Simulation summary

Task: estimate the ωB97M-V/C-PCM//B3LYP-D4 result for F⁻-induced Si–O bond scission in Si(CH$_3$)F$_2$–OSiH$_3$ (low-k SiCOH cluster model) in aqueous solution (3 further explicit waters, etchant at 1 mol/L, associative path) (remark: this method missed its lab check; the change with temperature is unreliable; rough, as its top isn't a saddle).
Answer: per-bond log10 TST rate (rate in s⁻¹) for 1 M etchant at T = 80 °C 0.0